Computed values

LDA predicts that wurtzite Al₀.₆₇Sc₀.₃₃N with 8.33% Ga on the cation sublattice ((0001) film at -2% biaxial strain, one quasi-random Al28Sc16Ga4N48 cell, lowest unconstrained path found for polarization reversal in 48 formula units) (remark: not checked against measurements) has a ferroelectric switching barrier of 76.0 meV per formula unit.

LDA gives calcium-doped HfO₂ in the polar Pca2_1 phase, Ca on 3.12% of cation sites with compensating V_O on 1.56% of O sites ((001) film at -3% biaxial strain, one quasi-random Hf31CaO63 cell, lowest unconstrained path found for polarization reversal in 32 formula units) (remark: not checked against measurements; the path passes a structure below both polar states) a ferroelectric switching barrier of 26.7 meV per formula unit.

HSE06 on r²SCAN+rVV10 geometries predicts that wurtzite GaN with 16.7% Gd on the cation sublattice ((0001) film at -1% biaxial strain, one quasi-random Ga40Gd8N48 cell, lowest unconstrained path found for polarization reversal in 48 formula units) (remark: not checked against measurements) has a ferroelectric switching barrier of 90.3 meV per formula unit.

r²SCAN+rVV10 predicts that wurtzite ZnO with Mg on 16.7% of the cation sites ((0001) film at +2% biaxial strain, one quasi-random Zn40Mg8O48 cell, lowest unconstrained path found for polarization reversal in 48 formula units) (remark: not checked against measurements) has a ferroelectric switching barrier of 54.2 meV per formula unit.

r²SCAN gives wurtzite AlN with B on 16.7% of the cation sites ((0001) film at +2% biaxial strain, one quasi-random Al40B8N48 cell, uniform polarization reversal through the layered hexagonal structure) (remark: not checked against measurements) a ferroelectric switching barrier of 290.4 meV per formula unit and a ΔE between final and initial polarization states, E_final − E_initial, with dopants kept on their original sites of -0.2 meV per formula unit.

PBEsol predicts that wurtzite Ga₀.₇₅Sc₀.₂₅N with 12.5% La on the cation sublattice (stress-free, one quasi-random Ga30Sc12La6N48 cell, lowest unconstrained path found for polarization reversal in 48 formula units) (remark: not checked against measurements) has a ferroelectric switching barrier of 48.5 meV per formula unit.

r²SCAN+rVV10 predicts that GaN (wurtzite), Sc content 16.7% of all cation sites, adjacent basal planes filled in turn by Sc (stress-free, Ga40Sc8N48 cell, uniform polarization reversal through the layered hexagonal structure) (remark: not checked against measurements) has a ferroelectric switching barrier of 360.2 meV per formula unit and a ΔE between final and initial polarization states, E_final − E_initial, with dopants kept on their original sites of 0.1 meV per formula unit.

PBEsol gives gadolinium-doped ZrO₂ in the polar Pca2_1 phase, Gd on 6.25% of cation sites with compensating V_O on 1.56% of O sites ((001) film at -3% biaxial strain, one quasi-random Zr30Gd2O63 cell, uniform polarization reversal with oxygen crossing the cation planes, through Pbcm) (remark: not checked against measurements) a ferroelectric switching barrier of 111.4 meV per formula unit, a ΔE between final and initial polarization states, E_final − E_initial, with dopants kept on their original sites of 17.3 meV per formula unit and a switched charge density along c divided by two (Ps) of 69.6 μC/cm2.

r²SCAN predicts that wurtzite AlN with Lu on 33.3% of the cation sites (stress-free, one quasi-random Al32Lu16N48 cell, lowest unconstrained path found for polarization reversal in 48 formula units) (remark: not checked against measurements) has a ferroelectric switching barrier of 48.9 meV per formula unit.

LDA gives yttrium-doped ZrO₂ in the polar Pca2_1 phase, Y on 6.25% of cation sites with compensating V_O on 1.56% of O sites ((001) film at +3% biaxial strain, one quasi-random Zr30Y2O63 cell, lowest unconstrained path found for polarization reversal in 32 formula units) (remark: not checked against measurements; the path passes a structure below both polar states; its saddle is one of uniform reversal) a ferroelectric switching barrier of 18.8 meV per formula unit.

r²SCAN gives wz-Al₀.₇₅Sc₀.₂₅N with O impurities on 12.5% of anion lattice sites, compensated by vacancies on 4.17% of cation lattice sites (stress-free, one quasi-random Al34Sc12N42O6 cell, lowest unconstrained path found for polarization reversal in 48 formula units) (remark: not checked against measurements) a ferroelectric switching barrier of 68.3 meV per formula unit.

r²SCAN+rVV10 gives polar orthorhombic (Pca21) HfO2 with In on 12.5% of the cation sites and compensating vacancies on 3.12% of the O sites (stress-free, one quasi-random Hf28In4O62 cell, uniform polarization reversal with the polar and spacer layers swapping roles) (remark: not checked against measurements) a ferroelectric switching barrier of 68.0 meV per formula unit, a ΔE between final and initial polarization states, E_final − E_initial, with dopants kept on their original sites of 23.8 meV per formula unit and a switched charge density along c divided by two (Ps) of 44.8 μC/cm2.

r²SCAN gives ZrO₂ in the polar orthorhombic Pca2_1 structure with La replacing 6.25% and Ge replacing 3.12% of the cations, charge-balanced by vacancies on 1.56% of the O sites (stress-free, one quasi-random Zr29La2GeO63 cell, uniform polarization reversal through the tetragonal structure) (remark: not checked against measurements; probably an upper bound) a ferroelectric switching barrier of 25.6 meV per formula unit.

HSE06 on r²SCAN+rVV10 geometries gives ZrO₂:Ge (Pca2₁, Ge on 6.25% of cation sites) (stress-free, one quasi-random Zr30Ge2O64 cell, uniform polarization reversal through the tetragonal structure) (remark: not checked against measurements; the path passes a structure below both polar states) a ferroelectric switching barrier of 16.9 meV per formula unit.

HSE06 on r²SCAN+rVV10 geometries gives antimony-doped HfO₂ in the polar Pca2_1 phase, Sb on 18.8% of cation sites with compensating V_O on 4.69% of O sites (stress-free, one quasi-random Hf26Sb6O61 cell, uniform polarization reversal with the polar and spacer layers swapping roles) (remark: not checked against measurements; may be too low, as this method's own top may lie elsewhere; another path to the same state is lower) a ferroelectric switching barrier of 41.5 meV per formula unit.

LDA predicts that wurtzite ZnO with 8.33% Ca on the cation sublattice (stress-free, one quasi-random Zn44Ca4O48 cell, lowest unconstrained path found for polarization reversal in 48 formula units) (remark: not checked against measurements) has a ferroelectric switching barrier of 57.7 meV per formula unit.

HSE06 on r²SCAN+rVV10 geometries predicts that yttrium-doped HfO₂ in the polar Pca2_1 phase, Y on 6.25% of cation sites with compensating V_O on 1.56% of O sites (stress-free, one quasi-random Hf30Y2O63 cell, uniform polarization reversal with oxygen crossing the cation planes, through Pbcm) (remark: not checked against measurements) has a ferroelectric switching barrier of 193.0 meV per formula unit.

PBEsol gives scandium-doped Hf₀.₅Zr₀.₅O₂ in the polar Pca2_1 phase, Sc on 6.25% of cation sites with compensating V_O on 1.56% of O sites ((111) film at 0% biaxial strain, one quasi-random Hf15Zr15Sc2O63 cell, uniform polarization reversal with oxygen crossing the cation planes, through Pbcm) (remark: not checked against measurements) a ferroelectric switching barrier of 152.0 meV per formula unit, a ΔE between final and initial polarization states, E_final − E_initial, with dopants kept on their original sites of 2.3 meV per formula unit and a switched charge density along c divided by two (Ps) of 66.5 μC/cm2.

LDA gives Zr-doped o-HfO₂ (Pca2₁) at 25% of the cation sites, with the dopants layered in successive adjacent cation planes perpendicular to b (stress-free, Hf24Zr8O64 cell, uniform polarization reversal with oxygen crossing the cation planes, through Pbcm) (remark: not checked against measurements) a ferroelectric switching barrier of 157.5 meV per formula unit, a ΔE between final and initial polarization states, E_final − E_initial, with dopants kept on their original sites of -0.1 meV per formula unit and a switched charge density along c divided by two (Ps) of 67.0 μC/cm2.

r²SCAN+rVV10 gives wurtzite Ga₀.₇₅Sc₀.₂₅N with 4.17% Gd on the cation sublattice (stress-free, one quasi-random Ga34Sc12Gd2N48 cell, uniform polarization reversal through the layered hexagonal structure) (remark: not checked against measurements) a ferroelectric switching barrier of 249.8 meV per formula unit and a ΔE between final and initial polarization states, E_final − E_initial, with dopants kept on their original sites of 5.0 meV per formula unit.

PBEsol predicts that Hf₀.₅Zr₀.₅O₂ in the polar orthorhombic Pca2_1 structure with Y replacing 3.12% and Gd replacing 3.12% of the cations, charge-balanced by vacancies on 1.56% of the O sites (stress-free, one quasi-random Hf15Zr15YGdO63 cell, uniform polarization reversal through the tetragonal structure) (remark: not checked against measurements) has a ferroelectric switching barrier of 46.5 meV per formula unit, a ΔE between final and initial polarization states, E_final − E_initial, with dopants kept on their original sites of 17.6 meV per formula unit and a switched charge density along c divided by two (Ps) of 49.3 μC/cm2.

LDA gives wurtzite GaN with 8.33% Sc on the cation sublattice ((0001) film at -2% biaxial strain, one quasi-random Ga44Sc4N48 cell, lowest unconstrained path found for polarization reversal in 48 formula units) (remark: not checked against measurements) a ferroelectric switching barrier of 119.5 meV per formula unit.

HSE06 on r²SCAN+rVV10 geometries gives polar orthorhombic HfO₂ (space group Pca2_1) with 3.12% of the cations replaced by V and 1.56% of the anions replaced by N (stress-free, one quasi-random Hf31VO63N cell, uniform polarization reversal with oxygen crossing the cation planes, through Pbcm) (remark: not checked against measurements) a ferroelectric switching barrier of 192.0 meV per formula unit.

PBEsol predicts that wurtzite AlN with Lu on 16.7% of the cation sites ((0001) film at 0% biaxial strain, one quasi-random Al40Lu8N48 cell, lowest unconstrained path found for polarization reversal in 48 formula units) (remark: not checked against measurements) has a ferroelectric switching barrier of 75.2 meV per formula unit.